DFT results

Crystal	Symmetry	Functional	Result
monoclinic LaZnFe₂O₆	Pm, #6	r²SCAN+U	5d-projected electron count per La site in the occupied bands 1.2; normalized first moment of the occupied La 5d projected density of states about the VBM -3.25 eV; 4f-projected electron count per La site in the occupied bands 0.2; normalized first moment of the occupied La 4f projected density of states about the VBM -2.22 eV; 3d-projected electron count per Zn site in the occupied bands 9.9; normalized first moment of the occupied Zn 3d projected density of states about the VBM -5.03 eV
orthorhombic Tb₂TeS₂	Immm, #71	r²SCAN+rVV10	energy separation between the two highest valence bands 0.25 eV
tetragonal MgZrAu₂	P4/mmm, #123	DFT-r2SCAN	EFG V_zz (Mg) 0.28 ×10²¹ V/m²; electric field gradient asymmetry η at the magnesium nucleus 0.00; magnitude of the Mg quadrupole coupling constant 1.34 MHz; highest ν_NQR(Mg) 0.402 MHz; EFG V_zz (Zr) 1.29 ×10²¹ V/m²; electric field gradient asymmetry η at the zirconium nucleus 0.00
rhombohedral Ca₂LaZn₂Si₂	R3̄m, #166	r²SCAN+rVV10	EFG V_zz (Si) -0.22 ×10²¹ V/m²; electric field gradient asymmetry η at the silicon nucleus 0.00